DFT results

- thermal ALD of Ir on Ir(111) from Ir(EtCp)(chd), then (CH3)3CNH2, doses: 10 Pa for 2 s then 100 Pa for 10 s, with 5 s purges, chd: 1,3-cyclohexadiene: a mean-field microkinetic model on rev-vdW-DF2 (worse than guessing on published processes) (remark: this model missed its lab check; the model has no sink for the precursor's carbon, so any that stays limits growth; no growth of Ir, with solid C favoured; that may be false, as this functional puts deposition too far uphill) net per-cycle Ir growth at 100 °C 0.00 atoms/nm², net per-cycle Ir growth at 200 °C 0.00 atoms/nm², net per-cycle Ir growth at 300 °C 0.00 atoms/nm², net per-cycle Ir growth at 400 °C 0.00 atoms/nm²